{"formula": "C9H6O7Sr", "sg": "P-1", "xc": "r²SCAN+rVV10", "mean electron effective mass [m_e]": 12.00}
{"formula": "C13H12MnN8", "sg": "P-1", "xc": "r²SCAN+rVV10", "energy above hull [meV/atom]": 265, "cohesive energy [eV/atom]": 4.96, "density [g/cm³]": 1.64}
{"formula": "Cs2ZrO3 (cesium zirconate)", "sg": "Cmcm", "xc": "r²SCAN", "mean Bader charge (Cs) [e]": 0.83, "mean Bader charge (Zr) [e]": 2.49, "mean Bader charge (O) [e]": -1.38}
{"formula": "MgZr6N", "sg": "P-1", "xc": "r²SCAN", "elastic constant (C24) [GPa]": -16.5, "elastic constant (C25) [GPa]": -2.3, "elastic constant (C26) [GPa]": -8.8, "elastic constant (C34) [GPa]": -4.7, "elastic constant (C35) [GPa]": -1.7, "elastic constant (C36) [GPa]": 11.5}
{"formula": "As4Pd3Sr2Ti", "sg": "P-4m2", "xc": "r²SCAN", "mean Bader charge (Sr) [e]": 1.42, "mean Bader charge (Ti) [e]": 1.37, "mean Bader charge (Pd) [e]": -0.51, "mean Bader charge (As) [e]": -0.67}
{"formula": "C4Hf2Ti3", "sg": "C2/m", "xc": "r²SCAN", "elastic constant (C11) [GPa]": 395, "elastic constant (C12) [GPa]": 84.2, "elastic constant (C13) [GPa]": 120, "elastic constant (C22) [GPa]": 439, "elastic constant (C23) [GPa]": 86.7, "elastic constant (C33) [GPa]": 413}
{"formula": "F6O2V3", "sg": "P-1", "xc": "r²SCAN+U", "Neel temperature [K]": 92, "mean field temperature [K]": 266, "Curie Weiss temperature [K]": 196, "magnon bandwidth [meV]": 189, "fastest magnon speed [km/s]": 5.5, "slowest magnon speed [km/s]": 2.1}
{"formula": "CrMg30MnO32", "sg": "P4/mmm", "xc": "r²SCAN+U shifted to the HSE06 gap", "refractive index at long wavelengths": 1.70, "electronic permittivity": 2.90, "refractive index at 589 nm": 1.72, "birefringence at long wavelengths": 0.001, "birefringence at 589 nm": 0.001, "Abbe number": 62}
{"formula": "Ba3Cu2Si4", "sg": "C2/m", "xc": "r²SCAN", "plasma frequency [eV]": 2.76, "rms Fermi velocity [×10⁵ m/s]": 3.31, "resistivity times mean free path [×10⁻¹⁶ Ω m²]": 25.7, "lowest plasma frequency [eV]": 1.66, "highest plasma frequency [eV]": 3.54, "resistivity times mean free path along best axis [×10⁻¹⁶ Ω m²]": 19.2}
{"formula": "In2O6VZn", "sg": "P1", "xc": "HSE06", "sizes of the largest moments within atomic spheres (V) [μB]": 0.76}
{"formula": "GeLi2Pd3", "sg": "P-3m1", "xc": "r²SCAN", "plasma frequency [eV]": 5.25, "rms Fermi velocity [×10⁵ m/s]": 4.90, "resistivity times mean free path [×10⁻¹⁶ Ω m²]": 10.5, "lowest plasma frequency [eV]": 4.94, "highest plasma frequency [eV]": 5.39, "resistivity times mean free path along best axis [×10⁻¹⁶ Ω m²]": 9.63}
{"formula": "LaRuY2", "sg": "Pnma", "xc": "r²SCAN", "magnetisation [T]": 0.025, "spin polarisation at Fermi level [%]": 13}
{"formula": "Nb2Au2Al", "sg": "Cmmm", "xc": "r²SCAN", "formation energy [eV/atom]": -0.28}
{"formula": "CaNTe", "sg": "P2_1/c", "xc": "r²SCAN+rVV10", "bulk modulus [GPa]": 25}
{"formula": "CoGaSn2Te", "sg": "P4/mmm", "xc": "r²SCAN", "bulk modulus [GPa]": 75}
{"formula": "Ca3NiPd8", "sg": "R-3m", "xc": "r²SCAN", "largest spin moment within a sphere [μB]": 0.90}
{"formula": "Ca2MnGaO5", "sg": "Pnma", "xc": "r²SCAN+U", "bulk over shear modulus": 2.47, "longitudinal sound speed [km/s]": 7.01, "transverse sound speed [km/s]": 3.59, "mean sound speed [km/s]": 4.03, "Debye temperature [K]": 520, "minimum lattice thermal conductivity [W/(m K)]": 1.5}
{"formula": "Ca2Ge4YZn4", "sg": "Immm", "xc": "r²SCAN", "interband ε2 (0.5 eV)": 17, "interband ε2 (0.75 eV)": 13, "interband ε2 (1 eV)": 14, "interband ε2 (1.25 eV)": 14, "interband ε2 (1.5 eV)": 15, "interband ε2 (2 eV)": 15}
{"formula": "GeNiTa", "sg": "Pnma", "xc": "r²SCAN", "unscreened plasma energy of free electrons [eV]": 2.92, "least unscreened plasma energy over polarisations [eV]": 2.65, "lowest plasmon [eV]": 20.81, "sunlight absorbed by an opaque piece [%]": 48, "daylight through a 10 nm film [%]": 23, "width of hyperbolic range [eV]": 0.00}
{"formula": "SrNbP", "sg": "P4/nmm", "xc": "r²SCAN+rVV10", "unscreened plasma energy of free electrons [eV]": 2.51, "least unscreened plasma energy over polarisations [eV]": 0.94, "lowest plasmon [eV]": 14.92, "sunlight absorbed by an opaque piece [%]": 57, "daylight through a 10 nm film [%]": 37, "width of hyperbolic range [eV]": 0.23}
{"formula": "Cs2PtBrCl5", "sg": "I4mm", "xc": "r²SCAN + SOC", "valence spin splitting [meV]": 2, "valence spin splitting coefficient α [eV Å]": 0.06, "conduction spin splitting [meV]": 0.00}
{"formula": "AuIr2Zn3Zr3", "sg": "P-62m", "xc": "r²SCAN", "plasma frequency [eV]": 3.06, "rms Fermi velocity [×10⁵ m/s]": 3.57, "resistivity times mean free path [×10⁻¹⁶ Ω m²]": 20.6, "lowest plasma frequency [eV]": 2.70, "highest plasma frequency [eV]": 3.67, "resistivity times mean free path along best axis [×10⁻¹⁶ Ω m²]": 15.0}
{"formula": "GeMg23Y6", "sg": "Fm-3m", "xc": "r²SCAN", "formation energy [eV/atom]": -0.16}
{"formula": "Pt6ScU", "sg": "P4/mmm", "xc": "r²SCAN", "mean Bader basin volume (U) [Å³]": 16.1, "mean Bader basin volume (Sc) [Å³]": 9.5, "mean Bader basin volume (Pt) [Å³]": 18.1}